## HfZrO4 in Pc, monoclinic, complex formed by an Al-on-Zr substitution and a H interstitial defect (Al_{Zr}–H_{i}), polar orthorhombic phase, Hf and Zr in alternate (001) planes, charge +1, spin 1/2, about C1 symmetry, nucleus: O with 2 Zr at 2.09 to 2.21 Å, 1 Hf at 2.19 Å and 1 O at 2.28 Å, 2.28 Å from the atom with the most spin
r2SCAN on HSE06 geometries results
remark: a lower, rearranged state exists; in a test radical the isotropic part was over 25% off the all-electron value
¹⁷O isotropic hyperfine coupling constant: -68.1 MHz
A_dip(¹⁷O) (A∥ = A_iso + 2A_dip): -55.3 MHz

## the first intermediate in the aqueous cleavage of the Si-N bond of Si(NH2)2(OH)-N(SiH3)2 (a cluster model of silicon nitride) by H2PO4⁻, 3 further explicit waters, etchant at 1 mol/L, associative path; at this point: adduct
B3LYP-D4/C-PCM results
distance between the central Si and the leaving N: 1.752 angstrom

## CH3CH(CH3)OH/Ir(111) (methylcyclopentadienyl precoverage 1.9 nm⁻²), lateral cell area: 1.61 nm²
rev-vdW-DF2 results
adsorbate net charge from Bader charge analysis: -0.07 e
Δφ on adsorption: 0.10 eV
wavenumber of the stiffest harmonic adsorbate mode: 3319 cm-1

## CF2=CF-CF=CF2 adsorbed on pristine Al(111), molecularly adsorbed at 0.91 per nm²
vdW-DF2 results
remark: the same calculation in r2SCAN+rVV10 missed its lab check; at best metastable, as a reacted form is lower in r2SCAN+rVV10
adsorption energy E_ads (negative = exothermic): -1.27 eV

## theta-Al2O3, complex formed by a Hf-on-Al substitution and a Mg-on-Al substitution (Hf_{Al}–Mg_{Al}), charge +1, spin 1/2, on the Al site with 6 O at a mean 1.93 Å and the Al site with 6 O at a mean 1.93 Å, about C1 symmetry, nucleus: O with 2 Al at 1.83 to 1.96 Å and 1 Mg at 2.08 Å, with the most spin
hybrid DFT (HSE06) results
remark: HSE06, which gave the structure, may spread the hole too far
integrated p spin density inside the atomic PAW sphere: 0.634 electrons

## CuAu-I GaAlAs2, Br on As's site, an ordered alloy, with the pure elements as reservoirs
hybrid DFT (HSE06) results
remark: not checked against measurements
formation energy ΔE_f with the Fermi level at the center of the bandgap: 1.28 eV
stable charge state q at midgap E_F: 2 e
defect formation energy at the valence band maximum (q = +2): -0.57 eV
defect formation energy at the valence band maximum (q = 0): 2.35 eV

## aqueous reaction of the HF2⁻ ion with WO2(OH)-NHWO2OH (a model cluster for the oxidised surface of tungsten nitride) that breaks the W–N bond, microsolvated by 3 extra waters, 1 mol/L etchant, metal binds the entering ligand first
r2SCAN-D4/SMD//B3LYP-D4 results
remark: this method missed its lab check; includes the metal's uptake of water; the metal may hold too few waters; forms with a further bridge, which can be much lower, were left out
relative Gibbs energy of the pre-reactive complex (25 °C, separated reactants as zero): -62.2 kJ mol⁻¹
activation free energy ΔG‡ from the isolated reactants to TS1 at 25 °C (H transfer with formation of the W-F bond): -43.6 kJ mol⁻¹
Gibbs energy with respect to the infinitely separated reactants of the intermediate with the bond intact and a new group other than water coordinated to the metal at 25 °C: -95.1 kJ mol⁻¹
free energy of the second transition state (W–N bond breaking) relative to the isolated reactants at 25 °C: -70.6 kJ mol⁻¹
G_rel of the product complex (25 °C, reference: infinitely separated reactants): -175.3 kJ mol⁻¹

## C in Fd-3m, cubic, substitutional Os atom (Os_{C}), charge -1, spin 1/2, about C3v symmetry, nucleus: C with 3 C at 1.49 to 1.52 Å and 1 Os at 1.85 Å, 1.85 Å from the atom with the most spin, mean of 3 alike
r2SCAN on HSE06 geometries results
integrated spin magnetization in the atom's Voronoi volume: 0.030 electrons